## C (carbon) (Fd-3m, #227), Be$_{C}$-Mg$_{C}$, charge -1, spin 1/2, about Cs symmetry, nucleus: C with 3 C at 1.49 to 1.50 Å and 1 Mg at 2.01 Å, with the most spin
DD-PBE0 on HSE06 geometries results
isotropic ¹³C hyperfine coupling a: 114 MHz
axial ¹³C hyperfine coupling b (A∥ = a + 2b): 53.3 MHz
net spin on the atom (in its Voronoi cell): 0.453 electrons

## 4H-SiC (P63mc), Mg on Si's site next to Mg on Si's site, 4H polytype, charge -1, spin 3/2, on the hexagonal site of Si and the quasi-cubic site of Si, about C1 symmetry, nucleus: C with 3 Si at 1.85 to 1.87 Å and 1 Mg at 2.17 Å, 3.52 Å from the atom with the most spin
PBEsol on HSE06 geometries results
isotropic ¹³C hyperfine coupling a: 7.55 MHz
axial ¹³C hyperfine coupling b (A∥ = a + 2b): 10.6 MHz
net spin on the atom (in its Voronoi cell): 0.343 electrons